| Formula | Symmetry | Case | Method | Remark | Result |
|---|---|---|---|---|---|
| HfSiO$_4$ (hafnium orthosilicate) | I4$_1$/amd | $\mathrm{N_{O}}$ center, net magnetization 2 μB (q = +3), 1 μB (q = +2), metastable geometry for q = +2 | r2SCAN | one charge is never the lowest (negative U); the same atoms are lower as another defect; the spin is unsure | mass-weighted displacement ΔQ between the charge states (+3/+2) 3.57 amu^½ Å; largest displacement of an atom between the charge states (+3/+2) 0.53 Å |
| amorphous In-Ga-Zn oxide (In:Ga:Zn = 2:3:1) | - | Ga atom (bonded to 4 O; 3.08 Å from the defect) at an O vacancy holding one H (charge -1; as H on metal; the missing O was bonded to 1 In, 2 Ga and 1 Zn; nearest metals In at 1.6 Å, Ga at 2.0 Å, Ga at 2.1 Å, Zn at 2.7 Å and Ga at 3.5 Å) | HSE06 on r2SCAN geometries | such values missed their lab check; a learned potential made the glass; it may ionize in a larger cell; metals trap two of the electrons, and in HSE06 such forms are almost never as stable as charge +1 | quadrupole coupling C_Q of ⁷¹Ga -14.1 MHz |
| gaseous InMe2(nBu) | - | name: butyldimethylindium | binary-encounter-Bethe (BEB) theory on G0W0 levels//ωB97X-D3(BJ) | not checked against measurements | total electron-impact ionization cross section at 70 eV 23.5 Å²; total electron-impact ionization cross section at 100 eV 22.7 Å²; total electron-impact ionization cross section at 200 eV 18.0 Å²; total electron-impact ionization cross section at 500 eV 10.6 Å²; total electron-impact ionization cross section at 1000 eV 6.45 Å² |
| ferroelectric o-phase (Pca21) Hf$_{0.5}$Zr$_{0.5}$O$_2$ (111) layer between two grounded Ru (0001) contacts | - | 6 cation planes thick, ordered alloy, hcp Ru strained to fit the film, single domain, polarization counted from cubic fluorite, with Ga in place of all the outermost cations and 1/2 O removed for each outermost cation at its top interface, at the top electrode | RPBE on r2SCAN+rVV10 geometries | the same calculation in r2SCAN+rVV10 missed its lab check; an interface reacted; includes any change in the interface's bonding | change in the electron barrier on polarization switching (pointing away from the electrode minus toward it) -0.46 eV |
| gaseous Ni(OH)(dmap)⁻ | - | doublet, anion of: (1-dimethylamino-2-propoxo)(hydroxo)nickel | ωB97X-D3(BJ) | - | zero-point energy 4.989 eV |
| amorphous Al2O3 on monolayer MoS2 | - | O atom (bonded to 3 Al at 1.81 to 1.92 Å; 2.6 Å from the defect's centre; 3.2 Å into the amorphous Al2O3 from the interface) at an O dangling bond (backed by two Al) with F in place of the O (charge 0; 2.0 Å into the amorphous Al2O3 from the interface) in a stack | PBEsol ΔSCF on HSE06+D3(BJ) geometries | atoms' shifts narrowly missed their lab check; one small model of the interface | core-level O 1s binding-energy shift (relative to the same atom without the defect) 0.14 eV; initial-state part of the O 1s shift (relative to the same atom without the defect) 0.13 eV; final-state (screening) part of the O 1s shift (relative to the same atom without the defect) 0.01 eV |
| Ge dangling-bond defect of the Ge_2O≡Ge type near the interface of GeO$_2$ on Ge(001) | - | 0.9 Å into the Ge from interface 1, total charge 0, reaction: Ge• + HF → Ge-F + H | RPBE | one path at one site in one model; an end point may not be fully relaxed; the path dips below its start; the path dips below its end; not checked against measurements | reaction energy (final less initial state) 1.60 eV |
| pristine (111) facet of Au | - | ordered monolayer of the amine C8H19N (R-NH2 → RNH2*, R = octyl), surface density 3.92 molecules per nm², 2 in each cell | r2SCAN+rVV10 on rev-vdW-DF2 geometries | not checked against measurements; without the herringbone reconstruction | work function of the uncoated surface 5.30 eV |
| a shorted capacitor of polar (Pca21) ZrO2 (001) between Co-ended CoSi2(001) electrodes | - | 8 cation planes thick, fluorite-type CoSi2 strained to fit the film, abrupt single-domain model, polarization counted from cubic fluorite, polarized from bottom to top, with one O moved from the film's outermost layer into the electrode at the bottom interface, one per 53 Å², neutral cell | PBEsol with a finer k-mesh on r2SCAN+rVV10 geometries | the same calculation in r2SCAN+rVV10 missed its lab check | energy to move that O into the electrode 2.36 eV |
| Si4O5N2 on Si(001) | - | O atom (bonded to 3 Si at 1.75 to 1.92 Å; 4.7 Å from the defect's centre; 0.7 Å into the amorphous Si4O5N2 from the interface) at an N vacancy (charge +1; 1.6 Å into the amorphous Si4O5N2 from the interface) in a stack | r2SCAN ΔSCF on HSE06 geometries | atoms' shifts narrowly missed their lab check; one small model of the interface | core-level O 1s binding-energy shift (relative to the same atom without the defect) 2.06 eV |
| W at the Σ9 (221)[1$\bar{1}$0] symmetric tilt boundary in face-centred cubic Ir | - | 1.13 solute atoms/nm² | RPBE | the same calculation in r2SCAN missed its lab check | segregation energy from its most stable site in bulk Ir (negative if bound) (most stable site) -0.19 eV |
| N_O near the a-Al$_2$O$_3$/a-InGaZn$_4$O$_7$ interface | - | site in the amorphous InGaZn$_4$O$_7$ film, 1.0 Å off interface 1, bonds to 1 aluminum, 2 gallium and 1 zinc | HSE06 | one site in one model; a metastable level; the glass itself may hold the carrier; includes a wider rearrangement of the stack; not converged with the cell's size; this method missed its lab check | transition level above valence band of amorphous InGaZn4O7 (+4/+3) 0.74 eV; transition level below conduction band of amorphous InGaZn4O7 (+4/+3) 1.73 eV; transition level above valence band of amorphous Al2O3 (+4/+3) 0.57 eV; transition level below conduction band of amorphous Al2O3 (+4/+3) 4.87 eV |
| ordered Hf$_{0.5}$Zr$_{0.5}$O$_2$ | Pc | $\mathrm{Sb_{Hf}}$ center, net magnetization 0 μB (q = -3), 1 μB (q = -4), metastable geometry for q = -4 | r2SCAN | one charge is never the lowest (negative U); the same atoms are lower as another defect; one charge would lose its carrier to a band; from an extrapolated curve; such values missed their lab check | relaxation energy (charge -4, from the geometry of charge -3) 1.17 eV; Huang Rhys factor (charge -4, from the geometry of charge -3) 41 |
| the gas-phase dissociative electron attachment e⁻ + SiMe3(hfac) → SiMe2(hfac)⁻ + CH3 | - | hfac: hexafluoroacetylacetonato | ωB97M-V//ωB97X-D3(BJ) | not checked against measurements | thermochemical threshold energy at 0 K -0.16 eV |
| wurtzite AlN | P63mc | Zn on Al's site next to interstitial H, net spin 1 μB at charge -1 and 0 μB at charge -2 | HISS | one charge is never the lowest (negative U); the pair isn't bound at some charges; such values missed their lab check | vertical emission energy if radiative (electron capture at charge -1) 1.63 eV; vertical photoionization energy (electron release from charge -2) 4.75 eV; vertical emission energy if radiative (hole capture at charge -2) 1.87 eV; vertical photoionization energy (hole release from charge -1) 4.99 eV |
| amorphous In-Ga oxide (In:Ga = 1:5) | - | O atom (bonded to 3 Ga; 2.90 Å from the defect) at an O vacancy (charge +2; the missing O was bonded to 1 In and 2 Ga; nearest metals Ga at 2.5 Å, In at 2.7 Å, In at 3.4 Å, Ga at 3.6 Å and Ga at 3.7 Å) | r2SCAN | such values missed their lab check; a learned potential made the glass; includes a lasting rearrangement of the glass | quadrupole coupling C_Q of ¹⁷O 4.45 MHz; field-gradient asymmetry η 0.40 |
| h-boron nitride | P6$_3$/mmc | nearest-neighbor $\mathrm{N_{B}}$–$\mathrm{C_{B}}$ pair, charge state 0, C1 symmetry, experimental lattice parameters | r2SCAN | - | bond length C-N (the shortest at the defect) 1.282 Å; mean distance from N to 2 N neighbours (for the defect's N) 1.416 Å; net spin moment 1 μB |
| α-quartz silicon dioxide | P3$_2$21 | nearest-neighbor $\mathrm{Va_{O}}$–$\mathrm{Al_{Si}}$ pair, net magnetization 1 μB (q = 0), 0 μB (q = -1) | r2SCAN | one charge is never the lowest (negative U) | mass-weighted displacement ΔQ between the charge states (0/-1) 2.84 amu^½ Å; largest displacement of an atom between the charge states (0/-1) 0.39 Å |
| hydroxylated wurtzite ZnO(0001), with 5.6 bridging OH per nm² | - | band of the Zn-O stretch of O bonded to Mo and Zn (2 modes per cell) at the reacting site after the step O-H* + MoO2Cl2 → O-MoO2Cl* + HCl, 1.1 nm² cell | PBEsol | such values missed their lab check in r2SCAN+rVV10; the slab has an unscreened polarization field; the product may have lower forms | harmonic wavenumber (intensity-weighted mean) 417 cm-1 |
| β-Si3N4(0001) with 6.0 NH2 and 6.0 NH per nm² | - | band of the wag of NH2 bonded to Hf and N (mixed with the N-N stretch of NH2 bonded to Hf and N; one mode per cell) at the reacting site after the step N-HfCl3* + N2H4 → N-HfCl2(NHNH2)* + HCl (earlier: HfCl4 binds at N-H and loses Cl as HCl), 1.5 nm² cell | r2SCAN+rVV10 | the product may have lower forms | share of the named motion in the band 48 % |
| TiN(111) with a complete O layer at the next N layer's sites and H on 1/3 of the O | - | reaction O-H* + ZnEt2 → O-ZnEt* + C2H6 (first ligand exchange), periodic surface cell, 0.93 nm² | r2SCAN+rVV10 | - | zero-point correction to the activation barrier (from the adsorbed state) -0.12 eV; zero-point correction to the transition-state energy (relative to the separated reactants) -0.11 eV; zero-point correction to the adsorption energy before reaction 0.01 eV; zero-point correction to the reaction energy (from the separated reactants to the separated products) -0.02 eV |
| glassy SnO$_2$ | - | one triplet O2 molecule | transition-state theory on PBE0-D3(BJ) on r2SCAN+rVV10 geometries | not checked against measurements; a learned potential made the glass; the search can miss sites where the gas takes an electron or reacts; uncertain by an order of magnitude or more; a real film may be far more permeable; in some cells the gas is partly an ion, which semilocal DFT favours, or some of the gas's spin passes to the glass, or a lower path may be missing, or what the saddle joins is unconfirmed, or the barrier is only a lower bound for its path, or the top is approximate, as no saddle converged, or one of the path's saddles is unconfirmed, so the barrier may be too low | log10 of the permeability in mol/(m s Pa) (dilute gas, 25 °C, median over 5 cells) -89.3; log10 of the permeability in mol/(m s Pa) (dilute gas, 200 °C, median over 5 cells) -62.3; log10 of the permeability in mol/(m s Pa) (dilute gas, 400 °C, median over 5 cells) -48.5 |
| single Al adatom on Si(100)-(2×1), with one OH and one H on each dimer, and every OH on the same side of the row | - | - | transition-state theory on PBEsol with r2SCAN+rVV10's prefactor | the same calculation in r2SCAN+rVV10 missed its lab check on barriers; the adatom is only metastable, as it can react with the surface; the search for paths was incomplete | rate per path of hopping in the easiest direction (25 °C) 930000 s⁻¹; rate per path of hopping in the easiest direction (100 °C) 2.3e+07 s⁻¹; rate per path of hopping in the easiest direction (250 °C) 8.9e+08 s⁻¹; rate per path of hopping in the easiest direction (400 °C) 6.7e+09 s⁻¹ |
| aqueous cleavage of the Hf-O bond of Hf(OH)$_3$-OSi(OH)$_3$ (a cluster model of a silicate of Hf) by acid hydrolysis with H$_3$O⁺ | - | 3 more waters included explicitly, 1 mol dm⁻³ etchant, proceeds by hydrolysis | r2SCAN-D4/SMD//B3LYP-D4 | this method missed its lab check; the metal has fewer neighbors than in many solids, so may react far more easily than its film; the metal may hold too few waters; ωB97M-V's barriers on metals are below measured ones; forms with a further bridge, which can be much lower, were left out | Gibbs energy barrier at 25 °C (largest rise from the reactants or any minimum reached first) 52.3 kJ/mol; log10 of the Eyring rate per bond in s⁻¹ (25 °C, 1 mol/L of etchant) 3.6 |